Q: What does RPBE on rescaled r2SCAN geometries give for cleavage through a sheet of Ag on Mo sites in the (100) plane of Mo (Im-3m) (2.52 Ag per nm² or 1 per 4 primitive cells of the plane, neutral cell, cut between atomic planes 1.58 Å apart) (remark: not checked against measurements; may be of another magnetic state)?
A: The change in rigid work of separation per Ag atom relative to the pure crystal is -2.77 eV, the ideal cleavage strength (rigid separation, estimated at the opening where the r2SCAN stress peaks) is 31.5 GPa and the relative change in peak traction compared with the pure crystal, estimated at the r2SCAN peak opening is -15.1 %.